Simulation summary

HSE06 predicts that SnSi6C4Ge3 [Cm] has a density of states within about 0.4 eV of the Fermi energy of 0.106 states/eV per atom.
HSE06 predicts that Ag3 Au3 Cu1 [#44] has a density of states within about 0.4 eV of the Fermi energy of 0.225 states/eV per atom.
rVV10 predicts that a neutral Ir-on-Nb antisite in NbIrNi4 [F-43m] (24-atom cell) has a density of states within about 0.4 eV of the Fermi energy of 1.187 states/eV per atom, a spin polarization ratio near the Fermi energy of -13.15 %, a net spin magnetisation per cell of 6.293 μ_B and a maximum local spin moment of 0.412 μ_B.
BEEF-vdW predicts that Ge on the Ir site (Ge_Ir) in Ir1 Sn1 [#164] (1 of 18 replaced) has a density of states within about 0.4 eV of the Fermi energy of 0.454 states/eV per atom.
HSE06 predicts that Hf substituting for Ti in Ti2Cr2AlC3 [P63/mmc] (25% Hf) has a density of states within about 0.4 eV of the Fermi energy of 0.180 states/eV per atom, a spin polarization ratio near the Fermi energy of -0.41 %, a net spin magnetisation per cell of 9.48 μ_B and a maximum local spin moment of 2.394 μ_B.
r2SCAN+D3(BJ)-ATM gives Al on the vanadium site (Al_V) (site 2 of 2) in S8 Sn1 Ta1 V2 [#10] (1 of 4 replaced) a density of states within about 0.4 eV of the Fermi energy of 0.305 states/eV per atom, a spin polarization ratio near the Fermi energy of 75.19 %, a net spin magnetisation per cell of 3.977 μ_B and a maximum local spin moment of 1.585 μ_B.
PBEsol gives a neutral vacant Sc site (Va_Sc) in In1 Mg1 Sc2 [#47] (periodic cell with 32 atoms) a density of states within about 0.4 eV of the Fermi energy of 0.980 states/eV per atom.
r2SCAN+SOC predicts that Co1 In1 Ir1 Sc1 [#216] has a density of states within about 0.4 eV of the Fermi energy of 0.399 states/eV per atom.
r2SCAN+SOC gives Au1 Mg2 Rh1 [#123] a density of states within about 0.4 eV of the Fermi energy of 0.271 states/eV per atom.
PBEsol gives neutral O at an interstitial site (O_i) in Ag1 Mn1 Pd14 [#123] (periodic cell with 32 atoms) a density of states within about 0.4 eV of the Fermi energy of 1.229 states/eV per atom, a spin polarization ratio near the Fermi energy of 4.68 %, a net spin magnetisation per cell of 10.27 μ_B and a maximum local spin moment of 3.858 μ_B.
rev-vdW-DF2 predicts that Ir4 Mo11 Ta1 [#1] (dopants far apart) has a density of states within about 0.4 eV of the Fermi energy of 1.026 states/eV per atom.
TASK predicts that L10 titanium aluminide has a density of states within about 0.4 eV of the Fermi energy of 0.736 states/eV per atom.